DFT results

r²SCAN predicts that Au2GeSb (Pmmn) has an Au 5d partial density of states at the Fermi level per eV per Au atom of 0.12, a Ge 4s partial density of states at the Fermi level per eV per Ge atom of 0.076, a Ge 4p partial density of states at the Fermi level per eV per Ge atom of 0.50, a Sb 5s partial density of states at the Fermi level per eV per Sb atom of 0.042 and a Sb 5p partial density of states at the Fermi level per eV per Sb atom of 0.59.
r²SCAN predicts that HfZr2In (P4/mmm) has an electronic density of states at the Fermi level N(EF) of 0.91 per eV per atom.
r²SCAN gives Sc6GaAl (P4/mmm) a mean atomic volume of 21.5 Å3/atom.
r²SCAN predicts that LaPdP (P-6m2) has an average partial charge on lanthanum by Bader partitioning of 1.66 e, an average partial charge on palladium by Bader partitioning of -0.62 e and an average partial charge on phosphorus by Bader partitioning of -1.04 e.
r2SCAN shifted to the HSE06 gap gives Li4BaN2 (I41/amd) an ordinary-ray index of refraction at a wavelength of 589 nm of 2.61 and a refractive index at 589 nm for light polarized along c of 3.20.
r2SCAN+U gives Li5VO(PO4)2 (Ibam) a me* along c of 1.1 m0.
r²SCAN gives RuRhGaGe (F-43m) an average Bader volume of Ru of 15.8 Å^3, an average Bader volume of Rh of 15.7 Å^3, an average Bader volume of Ga of 10.7 Å^3 and an average Bader volume of Ge of 12.3 Å^3.
r²SCAN gives CuNiPdSe4 (Imma) an electronic density of states at the Fermi level N(EF) of 0.42 per eV per atom.
r²SCAN gives YZr2 (Cmcm) a colour parameter L* of 82, an a* value of -1, a CIELAB b* of 2 and a CIELAB chroma C* of 3.
r2SCAN+rVV10 shifted to the HSE06 gap gives Cs2EuBr4 (I4/mmm) an energy at which direct absorption first reaches 1 per micrometre of 2.98 eV, a computed absorption threshold measured from the band-gap energy of 0.00 eV, an energy at which direct absorption first reaches 10 per micrometre of 3.83 eV, a direct absorption coefficient at 589 nm of 0.00 per μm and an ideal PCE at 0.5 μm absorber thickness (direct transitions only) of 4.3 %.
r²SCAN predicts that YbCo2Al8 (Pbam) has a B0 of 109 GPa.
r²SCAN predicts that Fe5Co3 (R-3m) has a mean atomic volume of 11.4 Å3/atom.
r²SCAN predicts that NaPbO(AsO4) (C2/c) has an average partial charge on sodium by Bader partitioning of 0.90 e, an average partial charge on lead by Bader partitioning of 2.24 e, an average partial charge on arsenic by Bader partitioning of 2.82 e and an average partial charge on oxygen by Bader partitioning of -1.19 e.
r²SCAN predicts that Hg2Tl6Sb (P-62m) has a small-sphere absorption in water over the 400–700 nm range of 12 μm²/μm³ and a small-sphere absorption in water over the 700–1350 nm range of 4.1 μm²/μm³.
r2SCAN+rVV10 predicts that ThSnCl6 (P-31c) has an effective mass of conduction electrons within the a–b plane of 5.8 m0 and a me* along c of 3.1 m0.
r2SCAN shifted to the HSE06 gap predicts that KAuH3 (I4/mmm) has an ordinary-ray index of refraction at a wavelength of 589 nm of 3.00 and a refractive index at 589 nm for light polarized along c of 2.29.